DFT results

| Crystal | Symmetry | System | Functional | Remark | Result |
|---|---|---|---|---|---|
| monoclinic ZnGaInO₄ | P2/m | P-for-O substitution (P_{O}), ordered-cation cell, O site, neighbours 3 In + 1 Zn, d_avg = 2.12 Å, M = 0 μB (q = +7), M = 1 μB (q = +6), metastable at q = +7 | HISS | it has rearranged away from the named sites; one charge is never the lowest (negative U); an unsure charge correction; such values missed their lab check | reorganization energy in charge state +7, from the optimized geometry of charge state +6 1.55 eV |
| β-Si₃N₄ | - | O-for-N substitution (O_{N}), 3-fold Si-coordinated N site, mean distance 1.74 Å, total magnetic moment 1 μB for q = -2 and 0 μB for q = -3, metastable configuration for q = -2 | DD-r²SCAN | it has rearranged away from the named sites; one charge is never the lowest (negative U); such values missed their lab check | reorganization energy in charge state -2, from the optimized geometry of charge state -3 1.00 eV; Huang–Rhys S of the final charge state -2 after a vertical transition at the geometry of charge state -3 16; effective harmonic phonon energy of the q = -2 potential energy curve in the -2/-3 configuration coordinate diagram 54 meV; reorganization energy in charge state -3, from the optimized geometry of charge state -2 1.02 eV; Huang–Rhys S of the final charge state -3 after a vertical transition at the geometry of charge state -2 15; effective harmonic phonon energy of the q = -3 potential energy curve in the -2/-3 configuration coordinate diagram 58 meV |
| monoclinic HfO2 | P21/c | Ru on Hf's site, net spin 1 μB at charge -3 and 0 μB at charge -4, in a metastable form at charge -3 | DD-r²SCAN | one charge is never the lowest (negative U); a lower electronic state was found; such values missed their lab check | reorganization energy in charge state -3, from the optimized geometry of charge state -4 1.79 eV; reorganization energy in charge state -4, from the optimized geometry of charge state -3 1.88 eV |
| α-quartz SiO2 | P3221 | Mg on Si's site next to interstitial H, net spin 0 μB at charge +1 and 1 μB at charge 0, in a metastable form at charge +1 | HISS | it has rearranged away from the named sites; a lower electronic state was found; such values missed their lab check | reorganization energy in charge state +1, from the optimized geometry of charge state 0 3.58 eV; reorganization energy in charge state 0, from the optimized geometry of charge state +1 5.57 eV |
| diamond-cubic Ge | - | H in an interstitial position (Hᵢ), net spin moment: 1 μB for charge 0, 0 μB for charge -1, metastable defect configuration for charge 0 | DD-r²SCAN | one charge is never the lowest (negative U); from an extrapolated curve; such values missed their lab check | reorganization energy in charge state 0, from the optimized geometry of charge state -1 0.10 eV; Huang–Rhys S of the final charge state 0 after a vertical transition at the geometry of charge state -1 7.6 |
| C | Fd-3m | Fe on C's site, net spin 0 μB at charge 0 and 1 μB at charge -1 | DD-r²SCAN | such values missed their lab check | reorganization energy in charge state 0, from the optimized geometry of charge state -1 0.24 eV; Huang–Rhys S of the final charge state 0 after a vertical transition at the geometry of charge state -1 4.5; effective harmonic phonon energy of the q = 0 potential energy curve in the 0/-1 configuration coordinate diagram 54 meV; reorganization energy in charge state -1, from the optimized geometry of charge state 0 0.26 eV; Huang–Rhys S of the final charge state -1 after a vertical transition at the geometry of charge state 0 4.6; effective harmonic phonon energy of the q = -1 potential energy curve in the 0/-1 configuration coordinate diagram 55 meV |
| 4H-SiC | P63mc | C on Si's site next to interstitial H, on the quasi-cubic site of Si, net spin 1 μB at charge 0 and 0 μB at charge -1 | DD-r²SCAN | such values missed their lab check | reorganization energy in charge state 0, from the optimized geometry of charge state -1 0.83 eV; Huang–Rhys S of the final charge state 0 after a vertical transition at the geometry of charge state -1 5.0; effective harmonic phonon energy of the q = 0 potential energy curve in the 0/-1 configuration coordinate diagram 174 meV; reorganization energy in charge state -1, from the optimized geometry of charge state 0 0.52 eV; Huang–Rhys S of the final charge state -1 after a vertical transition at the geometry of charge state 0 3.2; effective harmonic phonon energy of the q = -1 potential energy curve in the 0/-1 configuration coordinate diagram 173 meV |
| wurtzite GaN | - | Cr-for-Ga substitution (Cr_{Ga}), spin state with total moment 3 μB for defect charge 0 and 4 μB for defect charge -1 | HISS | such values missed their lab check | reorganization energy in charge state 0, from the optimized geometry of charge state -1 0.82 eV; Huang–Rhys S of the final charge state 0 after a vertical transition at the geometry of charge state -1 13; effective harmonic phonon energy of the q = 0 potential energy curve in the 0/-1 configuration coordinate diagram 61 meV; reorganization energy in charge state -1, from the optimized geometry of charge state 0 0.81 eV; Huang–Rhys S of the final charge state -1 after a vertical transition at the geometry of charge state 0 13; effective harmonic phonon energy of the q = -1 potential energy curve in the 0/-1 configuration coordinate diagram 56 meV |
| bixbyite In2O3 | Ia-3 | interstitial O, net spin 1 μB at charge +1 and 0 μB at charge 0 | DD-r²SCAN | such values missed their lab check | reorganization energy in charge state +1, from the optimized geometry of charge state 0 1.25 eV; Huang–Rhys S of the final charge state +1 after a vertical transition at the geometry of charge state 0 33; effective harmonic phonon energy of the q = +1 potential energy curve in the +1/0 configuration coordinate diagram 34 meV; reorganization energy in charge state 0, from the optimized geometry of charge state +1 1.58 eV; Huang–Rhys S of the final charge state 0 after a vertical transition at the geometry of charge state +1 39; effective harmonic phonon energy of the q = 0 potential energy curve in the +1/0 configuration coordinate diagram 39 meV |
| alpha-Al2O3 | R-3c | Se on O's site, net spin 1 μB at charge +5 and 0 μB at charge +4 | HSE06 | it has rearranged away from the named sites; an unsure charge correction; such values missed their lab check | reorganization energy in charge state +5, from the optimized geometry of charge state +4 1.29 eV; Huang–Rhys S of the final charge state +5 after a vertical transition at the geometry of charge state +4 31; effective harmonic phonon energy of the q = +5 potential energy curve in the +5/+4 configuration coordinate diagram 33 meV; reorganization energy in charge state +4, from the optimized geometry of charge state +5 1.31 eV; Huang–Rhys S of the final charge state +4 after a vertical transition at the geometry of charge state +5 26; effective harmonic phonon energy of the q = +4 potential energy curve in the +5/+4 configuration coordinate diagram 41 meV |
| β-Ga₂O₃ | C2/m | Fe-for-Ga substitution (Fe_{Ga}), Ga site surrounded by 6 O atoms averaging 2.00 Å away, m_tot(q = +1) = 4 μB, m_tot(q = 0) = 5 μB | HISS | the spin is unsure; such values missed their lab check | reorganization energy in charge state +1, from the optimized geometry of charge state 0 1.02 eV; Huang–Rhys S of the final charge state +1 after a vertical transition at the geometry of charge state 0 23; effective harmonic phonon energy of the q = +1 potential energy curve in the +1/0 configuration coordinate diagram 38 meV; reorganization energy in charge state 0, from the optimized geometry of charge state +1 1.31 eV; Huang–Rhys S of the final charge state 0 after a vertical transition at the geometry of charge state +1 29; effective harmonic phonon energy of the q = 0 potential energy curve in the +1/0 configuration coordinate diagram 40 meV |
| wurtzite AlN | P63mc | Ge on N's site, net spin 1 μB at charge +4 and 2 μB at charge +3 | r²SCAN | one charge is never the lowest (negative U); an unsure charge correction; such values missed their lab check | reorganization energy in charge state +4, from the optimized geometry of charge state +3 0.77 eV; Huang–Rhys S of the final charge state +4 after a vertical transition at the geometry of charge state +3 32; effective harmonic phonon energy of the q = +4 potential energy curve in the +4/+3 configuration coordinate diagram 19 meV; reorganization energy in charge state +3, from the optimized geometry of charge state +4 1.70 eV; Huang–Rhys S of the final charge state +3 after a vertical transition at the geometry of charge state +4 63; effective harmonic phonon energy of the q = +3 potential energy curve in the +4/+3 configuration coordinate diagram 25 meV |
| zinc-blende SiGe | F4̄3m | Ge-site vacancy (V_{Ge}), ordered compound, not a random alloy, M_tot(q = -2) = 2 μB, M_tot(q = -3) = 1 μB | r²SCAN | the same atoms are lower as another defect; the spin is unsure; it has rearranged away from the named sites; such values missed their lab check | reorganization energy in charge state -3, from the optimized geometry of charge state -2 0.76 eV |
| diamond cubic Si | Fd3̄m | substitutional Pt (Pt_{Si}), spin state with total moment 0 μB for defect charge 0 and 1 μB for defect charge -1 | HSE06 | the spin is unsure; such values missed their lab check | reorganization energy in charge state 0, from the optimized geometry of charge state -1 0.14 eV; Huang–Rhys S of the final charge state 0 after a vertical transition at the geometry of charge state -1 7.8; effective harmonic phonon energy of the q = 0 potential energy curve in the 0/-1 configuration coordinate diagram 18 meV; reorganization energy in charge state -1, from the optimized geometry of charge state 0 0.14 eV; Huang–Rhys S of the final charge state -1 after a vertical transition at the geometry of charge state 0 11; effective harmonic phonon energy of the q = -1 potential energy curve in the 0/-1 configuration coordinate diagram 13 meV |
| GeSi3 | P-4m2 | Li on Ge's site, an ordered alloy | HSE06 | a charge may not be stable; unreliable, as a larger cell changes the relaxation energy greatly; this method missed its lab check on levels | E_rel (h⁺ capture at q = -1) 0.22 eV; mean phonon energy of the q → q + 1 hole-capture transition with q = -1 31 meV |
| Si2N2O | Cmc21 | Al on Si's site, net spin 1 μB at charge 0 and 0 μB at charge -1 | HSE06 | from an extrapolated curve; such values missed their lab check | reorganization energy in charge state 0, from the optimized geometry of charge state -1 0.68 eV; Huang–Rhys S of the final charge state 0 after a vertical transition at the geometry of charge state -1 10 |